Within r²SCAN+rVV10, AgErTe2 (space group P-42_1m) is found to have an E_form of -1.06 eV atom⁻¹. α-Zn2V2O7 (space group C2/c) was studied in DFT-r2SCAN, where its E_form equals -2.25 eV atom⁻¹. Al2Ga2SmCa (space group Imm2) was studied in DFT-r2SCAN, where its E_form equals -0.52 eV atom⁻¹. Bi3ScS6 (space group R-3) was studied in r²SCAN+rVV10, where its E_form equals -0.83 eV atom⁻¹. InRb2Ge4As7 (space group Cm) was studied in DFT-r2SCAN, where its E_form equals -0.27 eV atom⁻¹. Sn2TiO4 (space group P4_2/mbc) was studied in HSEsol, where its E_form equals -2.13 eV atom⁻¹. Within DFT-r2SCAN, PtTi2 (space group I4/mmm) is found to have an E_form of -0.76 eV atom⁻¹. Within DFT-r2SCAN, In7Te10 (space group R32) is found to have an E_form of -0.46 eV atom⁻¹.